Computed values

Calculations on S substituting for As (site 1 of 5) in In6As5Sb (space group P3m1) (1 in 15) with SevenNet-0+D3(BJ) (machine-learned potential) yield a ΔE_sub of -0.56 eV.

With GGA-PBE, we obtain for a (110)-oriented Ag surface (film thickness 4.4 Å) a surface energy γ of 0.89 J/m2. Experiment gives Ag (Fm-3m) a mean surface energy of 1.14 J/m².